Calculated properties

* trigonal PdIr₆Sn₄ (P3m1): PET-OMat-S (machine-learned potential) (remark: without LO-TO splitting) highest Γ-point phonon frequency 220 cm-1
* rhombohedral B₅P₂AsSb₂ (R3m): PET-MAD-S 1.6 (machine-learned potential) (remark: without LO-TO splitting) highest Γ-point phonon frequency 787 cm-1
* rhombohedral Ti₂V₃Rh (R3̄m): hybrid DFT (HSE06) (remark: without LO-TO splitting) highest Γ-point phonon frequency 404 cm-1
* tetragonal In₄BiAs₂Sb (P4̄m2): MACE-MPA-0 (machine-learned potential) (remark: without LO-TO splitting) highest Γ-point phonon frequency 189 cm-1
* CsCl-type CuZr, +3% axial strain in the [111] direction: DFT-PBEsol (remark: without LO-TO splitting) highest Γ-point phonon frequency 166 cm-1
* monoclinic Co₅B₂ (C2/c): SevenNet-l3i5 (machine-learned potential) (remark: without LO-TO splitting) highest Γ-point phonon frequency 616 cm-1
* trigonal Ga₂TeSe (P3̄m1): BEEF-vdW (remark: without LO-TO splitting) highest Γ-point phonon frequency 274 cm-1
* Sr2SeI2 (R-3m): rVV10 (remark: without LO-TO splitting) highest Γ-point phonon frequency 162 cm-1
* Ta6Pd7 (R-3m): DFT-PBEsol (remark: without LO-TO splitting) highest Γ-point phonon frequency 338 cm-1
* trigonal GeSi₅ (P3̄m1): GFN1-xTB (tight binding) (remark: without LO-TO splitting) highest Γ-point phonon frequency 445 cm-1
* Fe3PtSi4 (R3): PET-OMat-S (machine-learned potential) (remark: without LO-TO splitting) highest Γ-point phonon frequency 435 cm-1
* Rh2Pd7 (Fmmm): SevenNet-l3i5 (machine-learned potential) (remark: without LO-TO splitting) highest Γ-point phonon frequency 178 cm-1
* Ta3AgAu2Zn6 (Cmmm): hybrid DFT (HSE06) (remark: without LO-TO splitting) highest Γ-point phonon frequency 191 cm-1
* trigonal Cd₅HgS₅Te (P3m1): MACE-MPA-0 (machine-learned potential) (remark: without LO-TO splitting) highest Γ-point phonon frequency 269 cm-1
* monoclinic C₆H₁₆ClIN₂Zn (C2/c), pressure: 3 GPa: SevenNet-l3i5+D3(BJ) (machine-learned potential) (remark: without LO-TO splitting) highest Γ-point phonon frequency 3157 cm-1
* tetragonal CdInAlSe₄ (I4̄): SevenNet-0 (machine-learned potential) (remark: without LO-TO splitting) highest Γ-point phonon frequency 332 cm-1
* tetragonal Pb₃Hf₂S₇ (I4/mmm): PET-OMat-S (machine-learned potential) (remark: without LO-TO splitting) highest Γ-point phonon frequency 375 cm-1
* orthorhombic InAl₅NAs₅ (Pmm2): GFN1-xTB (tight binding) (remark: without LO-TO splitting) highest Γ-point phonon frequency 422 cm-1
* Sr2ZnF6 (I4/mmm): SevenNet-l3i5 (machine-learned potential) (remark: without LO-TO splitting) highest Γ-point phonon frequency 454 cm-1
* trigonal CaInVF₆ (P312): PET-OMat-S (machine-learned potential) (remark: without LO-TO splitting) highest Γ-point phonon frequency 476 cm-1
* monoclinic C₇H₈N₄Se (P2₁): rVV10 (remark: without LO-TO splitting) highest Γ-point phonon frequency 3164 cm-1
* orthorhombic Cd₅MnPt₆ (Immm): DFT-PBEsol (remark: without LO-TO splitting) highest Γ-point phonon frequency 197 cm-1
* tetragonal HgPb₄Se₄Te (I4mm): PET-OMat-S (machine-learned potential) (remark: without LO-TO splitting) highest Γ-point phonon frequency 155 cm-1
* cubic Ir₂HgGa (Fm3̄m): DFT (LDA) (remark: without LO-TO splitting) highest Γ-point phonon frequency 179 cm-1
* PdCuSn6 (R-3): MACE-MPA-0 (machine-learned potential) (remark: without LO-TO splitting) highest Γ-point phonon frequency 178 cm-1
* rhombohedral MgPb₂Sn₂Se₅ (R3m): PET-OMAD-S (machine-learned potential) (remark: without LO-TO splitting) highest Γ-point phonon frequency 232 cm-1
* trigonal Cs₂LiMnI₆ (P3̄m1): PET-OMat-S (machine-learned potential) (remark: without LO-TO splitting) highest Γ-point phonon frequency 223 cm-1
* triclinic C₁₆H₂₀S₂ (P1̄): r2SCAN+D3(BJ) (remark: without LO-TO splitting) highest Γ-point phonon frequency 3206 cm-1
* TiMnCo4Si2 (P4/nmm): SevenNet-0 (machine-learned potential) (remark: without LO-TO splitting) highest Γ-point phonon frequency 343 cm-1
* monoclinic Cs₃NaO₈ (C2/m): DFT (r2SCAN) (remark: without LO-TO splitting) highest Γ-point phonon frequency 1222 cm-1
* La3In2Ge4 (C2/m): PET-OMAD-S (machine-learned potential) (remark: without LO-TO splitting) highest Γ-point phonon frequency 186 cm-1
* monoclinic LiBi₄Ta₃O₁₄ (C2/c): DFT-PBEsol (remark: without LO-TO splitting) highest Γ-point phonon frequency 857 cm-1